DFT results

At the r2SCAN with semicore states level, an In atom (bonded to 5 O at 2.05 to 2.16 Å) in low-density amorphous structure of InGaZnO₄ at 5.53 grams per cubic centimetre (quenched sample no. 6, free of defects) (remark: such values missed their lab check, which had only other elements; a learned potential made the glass; the sign means little, as η is near 1) shows a C_Q(¹¹⁵In) of 138 MHz.